Q: What does r2SCAN give for InSe3 (space group P1) (remark: signs depend on the cell's orientation)?
A: The nonlinear optical coefficient d12 is 22.1 pm/V, the nonlinear optical coefficient d13 is -20.6 pm/V, the nonlinear optical coefficient d14 is -14.0 pm/V and the nonlinear optical coefficient d16 is -2.93 pm/V.

Q: What does r2SCAN give for MgAl2TiO6 (space group R3) (remark: signs depend on the cell's orientation)?
A: The nonlinear optical coefficient d11 is 4.01 pm/V, the nonlinear optical coefficient d33 is 3.35 pm/V, the nonlinear optical coefficient d22 is -1.06 pm/V and the nonlinear optical coefficient d31 is -0.23 pm/V.